[DFT-HSE06] ZnCdTe2 in P-4m2 (remark: doubtful: it includes the strain energy of another functional's geometry): ΔH_mix relative to ZnTe (F-43m) and CdTe (F-43m) = 9.163 meV/atom